Simulation summary

Ti4C3N [No. 166], (0001)-plane biaxial strain: -2% by CHGNet 0.3.0 (machine-learned potential) → energy relative to the unstrained cell 9.744 meV/atom, mean in-plane stress, positive in tension -8.167 GPa
AlNbO4 [P2/c] by SevenNet-l3i5 (machine-learned potential) → volume 10.4 Å³/atom
MgZnO2 [Cm], Cm order with 50% unlike pairs by PBE0@PBE → calculated band gap 4.31 eV; vs measured: Mg0.5Zn0.5O (alloy): band gap = 4.5 eV (film, metastable solid solution)
NbHfN2 [No. 187], under 15 GPa pressure by GGA-PBE → volume 10.7 Å³/atom
GeSi3 [No. 42], under uniaxial strain of -1.5% in the [001] direction, other dimensions fixed by Tersoff (force field) → lowest optical phonon at the zone centre (negative if imaginary) 205.9 cm⁻¹
AlSc3N4 [No. 47], (100)-plane biaxial strain: -0.75% by GGA-PBEsol → energy relative to the unstrained cell 2.049 meV/atom, mean in-plane stress, positive in tension -3.949 GPa
spinel cadmium aluminum sulfide [No. 227] by GGA-PBEsol → static dielectric constant 11.1
SnHf2Sr3O9 [No. 123], +3.6% [110]/[001] shear strain by RPBE → hole mass (harmonic mean over directions) 1.377 m_e